DFT results

## vitreous SrTiO3, reaction Ti-O + HCl → Ti-Cl + H-O of one molecule with one Ti-O bond, at one 1.79 Å bond picked for a low transition state, with the attacked Ti bonded to 5 O, and the leaving O to 2 Ti and 1 Sr at angles of 106° and 157° to the bond, before the molecule comes
r2SCAN+rVV10 results
remark: a learned potential made the glass
partial charge of the attacked titanium from Bader analysis: 2.21 e
AIM charge on the departing oxygen atom: -1.16 e